We ran vdW-DF2 on orthorhombic EuCdGeSe4 [Ama2] and found that its volume is 30.4 Å³ per atom.